V_O + 2 H near the a-Al2O3/a-SiO2 interface, 2.6 Å into the amorphous Al2O3 from interface 1 by r2SCAN (remark: one site in one model; a metastable level in HSE06; the passivant doesn't stay bonded at the defect; includes a wider rearrangement of the stack; the same calculation in HSE06 missed its lab check) -> (+2/+1) charge transition level above the VBM of amorphous Al2O3 3.71 eV